First-principles data

When Ir2BaBAs [#107] (strained +5.4% in shear between [110] and [001]) is calculated with HSE06, the density of states within about 0.2 eV of the Fermi level is 0.213 states/eV per atom.
When InAu6 [#148] is calculated with TASK, the density of states within about 0.2 eV of the Fermi level is 0.283 states/eV per atom.
We ran MS1 on Ga4BN4As [R3m] (at 1 GPa) and found that its density of states within about 0.2 eV of the Fermi level is 0.111 states/eV per atom.
We ran LDA on RhSr2PbO5 [#71] (remark: doubtful: the average over energy may be far from the value at the Fermi level itself, and can even change the other way) and found that its density of states within about 0.2 eV of the Fermi level is 0.391 states/eV per atom.
When AlPd3 [#221] (with the lattice vectors of Pd3Sn) is calculated with PBEsol, the density of states within about 0.2 eV of the Fermi level is 0.883 states/eV per atom, the mean Fermi velocity is 3.213 10⁵ m/s, the shear modulus (Hill average) is 41.53 GPa, the Young's modulus (Hill average) is 111.0 GPa, the elastic constant C11 is 144.1 GPa and the elastic constant C12 is 96.94 GPa.
We ran vdW-DF2 on InCoRuZr [#216] and found that its density of states within about 0.2 eV of the Fermi level is 0.181 states/eV per atom and its mean Fermi velocity is 3.344 10⁵ m/s.
We ran HSE06 on InPd5Hf4 [#123] and found that its density of states within about 0.2 eV of the Fermi level is 0.567 states/eV per atom.
When AgTiHf [#129] is calculated with vdW-DF, the density of states within about 0.2 eV of the Fermi level is 1.048 states/eV per atom.